First-principles data

## orthorhombic antimony(III) selenide
r2SCAN+rVV10, corrected for spin-orbit coupling results
formation energy from the elements: -0.3 eV per atom
observed: formation enthalpy -127 kJ/mol, or -0.263 eV/atom (orthorhombic)

## calcium metaniobate (CaNb2O6) (No. 60)
DFT-r2SCAN results
formation energy from the elements: -3.1 eV per atom
observed: formation enthalpy -2675.2 kJ/mol (298 K)

## α-disodium tetraborate
PBE+D3 results
formation energy from the elements: -2.4 eV per atom
observed: formation enthalpy -786.4 kcal/mol (β, triclinic)

## ε-Cu3Sn (No. 63)
vdW-DF2 results
formation energy from the elements: 0.1 eV per atom
observed: Cu3Sn (phase not stated): formation enthalpy -8 kcal/mol, or -0.0867 eV/atom